PET-OMat-S (machine-learned potential) run on orthorhombic CuCoPtNi (Pmmm, no. 47) finished: E_form = 0.00 eV/atom